crystal	space group	system	theory	calculated band gap Eg [eV]
Mg2La3Ga	Cmmm	-	HSE06	0.00
SrCa2SSe2	Immm	(001) biaxial strain, ε = -3.6%	PBEsol	1.60
ordered Cs0.5RbK0.5S	P-4m2	-	DSH	4.36
ordered Mg0.25Hg0.75S	P3m1	[1-100], [0001] shear strain component = +6.75%	HSE06	0.95
Hf2Cd	I4/mmm	same cell size and shape as Hf2Sb	r²SCAN	0.00
GaAlIn3BAs6	Cm	-	GW (G0W0@HSE06)	0.79
MgGa2S2Te2	C2	-	rVV10	1.44
InCu2Sb	Pmmm	-	PBEsol	0.00